DFT results

ordered TiSTe0.75Se0.25, two-dimensional (2D) nanosheet, +1.2% in-plane biaxial strain; PET-OMAD-S (machine-learned potential); strain energy Es 2.273 meV/atom; average in-plane stress σ2D (+ tensile, − compressive) 0.878 N/m
rhombohedral ordered Sn0.2Si0.8 [R-3m, #166], keeping the GeSi4 lattice; DFT-PBE; near-Fermi-level density of states (DOS, window half-width ≈ 0.2 eV) 0.084 states/eV per atom
tetragonal Ba2TiSnO6 [P4/mmm, #123]; HSEsol; calculated band gap 3.27 eV
orthorhombic ordered Sc0.5In0.5N [Pmm2, #25], (001) biaxial strain, ε = -1.5%; DFT-PBEsol (remark: doubtful); directionally averaged hole effective mass (harmonic mean) 0.484 m₀